Computed values

When Nd-doped wurtzite AlN with Nd on 25% of cation sites (σ = 0, monodomain, single SQS configuration, Al36Nd12N48) is calculated with DFT (LDA) (remark: the same calculation in r2SCAN+rVV10 missed its lab check), the d33 piezoelectric coefficient is 10.0 pm/V, the d31 piezoelectric coefficient is -4.9 pm/V, the d15 piezoelectric coefficient is -8.6 pm/V and the clamped-film piezoelectric coefficient d33,f along c is 5.91 pm/V.
When gaseous GaH2(OH2) (name: aquadihydridogallium) is calculated with PBE0-D3(BJ)//ωB97X-D3(BJ) (remark: not checked against measurements), the vertical ionization energy is 7.11 eV, the adiabatic ionization energy is 5.82 eV, the vertical electron affinity EA_v is 0.13 eV, the adiabatic electron affinity for forming the anion as weakly bound fragments is 1.29 eV and the anion vertical detachment energy (anion consists of loosely bound fragments) is 2.06 eV.
We ran hybrid DFT (HSE06) on an O vacancy near the interface of monoclinic HfO2(001) on amorphous SiO2 (1.7 Å into the monoclinic HfO2 from interface 2, at a site bonded to 3 Hf) (remark: one site in one model; not converged with the cell's size; this method missed its lab check) and found that its trap energy above the monoclinic HfO2 valence band, +2/+1 transition is 4.12 eV, its (+2/+1) trap depth below the conduction band of monoclinic HfO2 (E_C − E_T) is 1.56 eV, its (+2/+1) charge transition level above the VBM of amorphous SiO2 is 4.73 eV and its conduction band minimum of amorphous SiO2 minus the (+2/+1) charge transition level is 2.75 eV.
When Zn on Ti's site in anatase TiO2 (space group I41/amd) is calculated with DD-RSH-CAM (remark: this charge state isn't settled), the nearest-neighbour Zn–O distance, charge state -2 is 2.04 Å and the off-center displacement of Zn (charge state -2) is 0.00 Å.
We ran r²SCAN+rVV10 on HNMe2 adsorbed on a free monolayer of WS2 (molecularly adsorbed at 0.72 per nm²) and found that its q_ads (Bader, net) is 0.03 e and its VL shift upon adsorption is -0.37 eV.
We ran DFT (r2SCAN) on the symmetric tilt boundary Σ99 (557)[1-10] in Au (fcc) (remark: a lower structure may exist; may depend on the cell's size) and found that its distance from the centre of the largest interstitial void to the nearest atomic nucleus is 2.24 Å.
We ran scalar-relativistic MP2 on a two-atom system of uncharged Fe and Ag in free space (most stable electronic state found within the spin-unrestricted approach) (remark: unlike r2SCAN's) and found that its net number of unpaired electrons at 1.8 Å is 3.
When a full inhibitor layer of methanethiol (bound by MeSH → CH3S* + ½ H2) on bare Cu(111) slab (grafting density 6.1 molecules/nm², 1.48 nm² simulation cell) is calculated with r²SCAN+rVV10 (remark: this method missed its lab check on layers' densities and losses), the mean ΔE_r per molecule is -1.28 eV and the re-adsorption reaction energy of the least strongly bound molecule is -1.31 eV.
When aqueous Si-F hydrolysis on post-halogen-etch Si (SiH(SiH3)2-F cluster) with H3O⁺ as the acid (3 extra explicit H2O, [etchant] = 1 M, associative pathway) is calculated with ωB97M-V/SMD//B3LYP-D4 (remark: this method missed its lab check; probably too high, as the hydronium must stay beside the bond), the ΔG‡(25 °C, largest rise from reactants or any earlier minimum) is 87.1 kJ/mol, the log10 of the pseudo-first-order Eyring rate constant per bond in s⁻¹ at 25 °C and 1 mol/L etchant is -2.5 and the log_10 of the per-bond second-order Eyring rate constant (M⁻¹ s⁻¹) at 25 °C in the dilute limit is -2.5.
When the band of the N-H stretch of weakly hydrogen-bonded NH bonded to two Si (mixed with the antisymmetric N-H stretch of NH2 bonded to Hf and Si; one mode per cell) at the reacting site after the step N-H* + Hf(NEtMe)4 → N-Hf(NEtMe)3* + HNEtMe on β-Si3N4(0001) with 6.0 NH2/nm² and 6.0 NH/nm² (slab model with a cell area of 1.5 nm²) is calculated with DFT (PBEsol) (remark: the product may have lower forms), the mean bond distance of the stretching bonds is 1.024 Å.
We ran RPBE//rev-vdW-DF2 on cyclo[CCCHCHCH]* → CCHCHCHC* on Mo(110) (remark: not checked against measurements) and found that its reaction energy at infinite separation of the adsorbed species is -0.44 eV.
We ran DFT (r2SCAN) on molecular H2 trapped interstitially in an amorphous In/Ga/Zn oxide, In:Ga:Zn = 2:1:2 (mean over near-void sites) (remark: a learned potential made the glass; not checked against measurements) and found that its smallest single-jump activation barrier for converting H2 into one metal-coordinated H and one OH (q = 0) is 0.41 eV and its lowest E_m (single H2 hop, q = 0) is 0.73 eV.